Simulation summary

Task: estimate the AM05 result for antimony at the selenium position in K2HgSeTe in P2_1/m, No. 11 (1 out of 6).
Answer: net spin moment of the cell 1 μB and largest spin moment on one atom 0.293 μB

Q: What does rVV10 give for arsenic at the molybdenum position in zirconium molybdenum oxide ZrMo2O8 in P-3m1, No. 164 (x_As = 25%)?
A: The net spin moment of the cell is 1 μB and the largest spin moment on one atom is 0.445 μB.

Task: estimate the r2SCAN result for Bi substituting for Se in wurtzite MgSe in P63mc (1 in 36).
Answer: net spin moment of the cell 1 μB and largest spin moment on one atom 0.325 μB

Q: What does r2SCAN give for beryllium at the gallium position (site 2 of 2) in calcium gallium oxide CaGa4O7 in C2/c, No. 15 (1 out of 8)?
A: The net spin moment of the cell is 1 μB and the largest spin moment on one atom is 0.191 μB.

Task: estimate the PBEsol result for zinc at the silver position in AgBC4N4 in P-43m, No. 215 (x_Zn = 25%).
Answer: net spin moment of the cell 1 μB and largest spin moment on one atom 0.029 μB

Task: estimate the r2SCAN+D4 result for phosphorus at the sulfur position (site 3 of 4) in Zn8S4Se3Te in P3m1, No. 156 (1 out of 12) (remark: doubtful).
Answer: net spin moment of the cell 0.500 μB and largest spin moment on one atom 0.080 μB

Q: What does r2SCAN give for a neutral O vacancy (4-fold site) in In6ReO12 in R-3 (38-atom cell)?
A: The net spin moment of the cell is 2 μB and the largest spin moment on one atom is 0.493 μB.

Task: estimate the r2SCAN+D3(BJ)-ATM result for gallium at the tantalum position in ferroelectric LiTaO3 (x_Ga = 25%).
Answer: net spin moment of the cell 2 μB and largest spin moment on one atom 0.610 μB

Task: estimate the DD-PBE0 result for neutral gallium on the phosphorus site (next to 1 B) in GaAl2BP4 in P3m1, No. 156 (periodic cell with 32 atoms) (remark: doubtful).
Answer: net spin moment of the cell 0.500 μB and largest spin moment on one atom 0.097 μB

Task: estimate the r2SCAN result for neutral interstitial hydrogen in SrCoO6At in P312, No. 149 (periodic cell with 27 atoms).
Answer: net spin moment of the cell 1 μB

Q: What does BEEF-vdW give for Ba substituting for K in KNaPH in P3m1 (1 in 18) (remark: doubtful)?
A: The net spin moment of the cell is 0.459 μB and the largest spin moment on one atom is 0.006 μB.

Q: What does r2SCAN+D3(BJ)-ATM give for antimony at the selenium position (next to 1 Cd and 3 Hg) in Cd2HgSSe2 in P3m1, No. 156 (1 out of 8) (remark: doubtful: the moment doesn't fit the electron count, so bands are partly filled on this k-mesh)?
A: The net spin moment of the cell is 0.557 μB and the largest spin moment on one atom is 0.133 μB.

Q: What does HSE06 give for neutral interstitial nitrogen in nickel silicide Ni5Si in Cmmm, No. 65 (periodic cell with 36 atoms) (remark: doubtful)?
A: The net spin moment of the cell is 16.87 μB.

Task: estimate the r2SCAN result for Sb substituting for Si in Sr2SiCN4 in C2/m (1 in 4).
Answer: net spin moment of the cell 0.999 μB and largest spin moment on one atom 0.221 μB

Q: What does rev-vdW-DF2 give for lutetium at the molybdenum position in powellite (CaMoO4) (1 out of 8)?
A: The net spin moment of the cell is 3 μB and the largest spin moment on one atom is 0.450 μB.

Task: estimate the PBEsol result for tellurium at the tantalum position in trirutile MgTa2O6 (1 out of 8) (remark: doubtful).
Answer: net spin moment of the cell 0.332 μB and largest spin moment on one atom 0.065 μB

Task: estimate the r2SCAN result for a neutral arsenic vacancy defect (site 2 of 6) in Ga3Al2BAs6 in P3m1, No. 156 (periodic cell with 48 atoms) (remark: doubtful: the moment doesn't fit the electron count, so bands are partly filled on this k-mesh).
Answer: net spin moment of the cell 0.778 μB and largest spin moment on one atom 0.058 μB

Q: What does PBEsol+SOC give for Cu substituting for Zn in NaLiZnO2 in P3m1 (1 in 9)?
A: The net spin moment of the cell is 0.973 μB, the largest spin moment on one atom is 0.510 μB and the largest orbital moment on one atom, in size is 0.028 μB.

Q: What does HSE06 give for neutral gallium on the copper site in copper manganese gallium selenide Cu2MnGaSe4 in I-42m, No. 121 (periodic cell with 32 atoms)?
A: The net spin moment of the cell is 18 μB and the largest spin moment on one atom is 4.438 μB.

Task: estimate the optB86b-vdW result for silver at the platinum position (next to 4 Co and 8 Fe) in Fe4CoPt3 intermetallic in C2/m, No. 12 (1 out of 12) (remark: doubtful: the cells may differ in a second way, such as a distortion that only some of them made, so their differences needn't come from the stated change).
Answer: net spin moment of the cell 56.36 μB and largest spin moment on one atom 2.892 μB

Q: What does r2SCAN give for a neutral palladium vacancy defect (site 3 of 4) in ScCr2Pd9 intermetallic in P4/mmm, No. 123 (periodic cell with 48 atoms) (remark: not the ground state; doubtful)?
A: The net spin moment of the cell is 26.05 μB.

Task: estimate the PBEsol+SOC result for barium at the cesium position in elpasolite Cs2NaCeCl6 (1 out of 8) (remark: doubtful: the moment doesn't fit the electron count, so bands are partly filled on this k-mesh).
Answer: net spin moment of the cell 4.797 μB, largest spin moment on one atom 1.142 μB and largest orbital moment on one atom, in size 0.986 μB

Q: What does r2SCAN give for a neutral beryllium vacancy defect (site 2 of 3) in beryllium zinc telluride Be3Zn4Te7 in R3m, No. 160 (periodic cell with 42 atoms) (remark: doubtful: the moment doesn't fit the electron count, so bands are partly filled on this k-mesh)?
A: The net spin moment of the cell is 0.875 μB and the largest spin moment on one atom is 0.119 μB.

Q: What does MS0 give for antimony at the lithium position in lithium niobium oxide LiNbO2 in P6_3/mmc, No. 194 (1 out of 8)?
A: The net spin moment of the cell is 1.999 μB and the largest spin moment on one atom is 0.522 μB.